Computed values

compound  symmetry  system  theory  remark  calculated Eg [eV]  experimental value
ordered ZrIn0.5Al0.25Ga0.25  Cmmm  +2% (001) biaxial strain  DFT-HSE06  -  0.00  -
RbGaP  C2/m  -  DFT-HSE06  -  1.05  -
InAl5P6  C222  -2.25% biaxial (001) strain at constant perpendicular cell length  HSE06@PBE  -  2.16  -
Zr2Au4Mg3  P-3m1  -  DFT-HSE06  -  0.00  -
CaGa2Bi2  P63/mmc  -  DFT-HSE06  -  0.00  -
C31H19N3  Cc  -1% (001) biaxial strain  CAM-B3LYP  -  6.00  -
ordered Cs2KSb0.5P0.5  P-6m2  +2% strain along [0001], no Poisson relaxation  DFT-PBEsol  -  0.20  -
ZnPo  Fm-3m  -  DFT-PBEsol  -  0.00  -
Ag2Te3  R-3m  -  r²SCAN+D3(BJ)-ATM+SOC  -  0.00  -
CoCu4In3  P3m1  -  PBEsol+DMFT  -  0.00  -
La3Rh2CdGa2  Amm2  constrained to the La3Rh2InGa2 lattice  DFT-HSE06  -  0.00  -
chalcopyrite ZnSnAs2  I-42d  -0.75% biaxial strain in the (001) plane  N12  -  0.00  unstrained ZnSnAs2 (chalcopyrite, I-42d): band gap = 0.73 eV (at Γ)
ordered In0.5Al0.5S  I-42d  -  TASK  -  2.82  -
ZnSiSb2  Pna21  -  mBJ  -  0.93  -
Li8ZrSnO8  Amm2  -  DFT (LDA)  -  3.26  -
Na3Ag3Sb2  R-3m  -  GW (G0W0@r²SCAN)  -  0.69  -
CrMoN2  P4/mmm  -  HSE03  doubtful  0.00  -
MgVO3  Cmcm  -2% biaxial strain in the (010) plane  DFT-HSE06  -  3.96  -
BeMg4S5  R3m  -  DFT-r2SCAN  -  4.05  -
HgZn4SeTe4  Cm  at 4.5 GPa  CAM-B3LYP  -  4.52  -
In2Ge2O7  Fd-3m  -  DFT-PBEsol  -  1.31  In2Ge2O7 (C2/m): band gap = 4.43 eV
MnRh2In  P4/mmm  -2% (001) biaxial strain  r²SCAN+SOC  -  0.00  -
MgZnSn  P63/mmc  constrained to the MgZnGe lattice  DFT-r2SCAN  -  0.00  -
SnHg5S3TeSe2  Cm  -  HLE17  -  0.00  -
ordered Ba0.5Ca0.5NiSi  P4mm  -  DFT (LDA)  -  0.00  -
Tl2PdF3Br  Amm2  -  B3PW91  -  3.20  -
C8H6N2O2Se4  P-1  -  r²SCANh  -  1.30  -
RhNi3Cu4  I4/mmm  pressurized to 15 GPa  r²SCAN+rVV10  -  0.00  -
orthorhombic lead bromide  -  -  WC  -  2.97  band gap = 4.23 eV (from exciton spectrum)
TiVO4  I41md  -  AM05  -  0.00  -
ramsdellite titanium dioxide  Pnma  under uniaxial strain of -1.5% in the [010] direction  DD-r²SCANH  -  4.57  unstrained TiO2 (phase not stated): band gap = 3.0 eV (bulk)
C5FeS5  C2/c  -  DFT-HSE06  -  2.79  -